Simulation summary

At the ωB97M-V//ωB97X-D3(BJ) level, the gas-phase dissociation GaCl(OiPr) → GaCl + OiPr (remark: not checked against measurements) shows a BDE(0 K) of 1.45 eV. At the PBE0-D3(BJ)//ωB97X-D3(BJ) level, the gas-phase dissociation GeH2Et2 → GeHEt2 + H (remark: not checked against measurements) shows a BDE(0 K) of 3.46 eV. According to B2GP-PLYP-D3(BJ)//ωB97X-D3(BJ), the gas-phase dissociation TaH4 → TaH3 + H (remark: not checked against measurements) has a BDE(0 K) of 2.97 eV. At the ωB97M-V//ωB97X-D3(BJ) level, the gas-phase dissociation 4-MeC6H4NH2 → C7H8N (SMILES Cc1ccc([NH])cc1) + H (parent molecule: 4-methylaniline) (remark: not checked against measurements) shows a BDE(0 K) of 3.83 eV. According to CCSD(T)//ωB97X-D3(BJ), the gas-phase dissociation Mo(dmae) → Mo + dmae (dmae: 2-dimethylaminoethoxo) (remark: not checked against measurements) has a BDE(0 K) of 3.45 eV. At the B2GP-PLYP-D3(BJ)//ωB97X-D3(BJ) level, the SiH2I + Br channel of gas-phase SiH2BrI dissociation (remark: not checked against measurements) shows a BDE(0 K) of 3.81 eV. According to ωB97M-V//ωB97X-D3(BJ), the SnF3(OH2) + F channel of gas-phase SnF4(OH2) dissociation (remark: not checked against measurements) has a BDE(0 K) of 4.69 eV. At the B2GP-PLYP-D3(BJ)//ωB97X-D3(BJ) level, the gas-phase dissociation TaF5(OH2) → TaF5 + H2O (remark: not checked against measurements) shows a BDE(0 K) of 0.92 eV. At the B2GP-PLYP-D3(BJ)//ωB97X-D3(BJ) level, the gas-phase dissociation GeCl2(NMe3) → GeCl(NMe3) + Cl (remark: not checked against measurements) shows a BDE(0 K) of 4.15 eV. At the ωB97M-V//ωB97X-D3(BJ) level, the gas-phase dissociation GeCp2 → GeCp + Cp (remark: not checked against measurements) shows a BDE(0 K) of 2.76 eV. At the B2GP-PLYP-D3(BJ)//ωB97X-D3(BJ) level, SiCl(NH2)3 → SiCl(NH2)2 + NH2 (gas phase) (remark: not checked against measurements) shows a BDE(0 K) of 4.71 eV. At the CCSD(T)//ωB97X-D3(BJ) level, the gas-phase dissociation MeCH=NH → CH3CHN + H (parent molecule: ethanimine) (remark: not checked against measurements) shows a BDE(0 K) of 3.80 eV.